Calculated properties

orthorhombic RbNa2PO4 [Pna21] / r2SCAN / volume 14.4 Å³/atom
chalcopyrite BeSiAs2, (100)-oriented surface / r2SCAN / surface energy per unit area 1.11 J/m2
monoclinic BaZnMoF7 [P21/c] / r2SCAN+U / bulk modulus K 59 GPa
hexagonal Zr3BeB5 [P-62m], (20-21)-oriented surface / r2SCAN / surface energy per unit area 3.23 J/m2
cubic Nd7Th [Fm-3m] / r2SCAN+rVV10 / mass density 7.54 g/cm3 / ΔE vs. competing phases 31 meV atom⁻¹ / DOS(EF) 1.16 per eV per atom
rhombohedral Ba3Tm4O9 [R32] / HSE06 / high-frequency dielectric constant 3.69 / minimum optical phonon frequency at q = 0 17 cm^-1 / highest optical phonon frequency for q → 0 including the nonanalytic term 689 cm^-1
tetragonal Be2SiC2 [P-4m2] / r2SCAN+rVV10 / bulk modulus K 220 GPa
tetragonal FeNi2 [I41/amd] / r2SCAN / volume 10.9 Å³/atom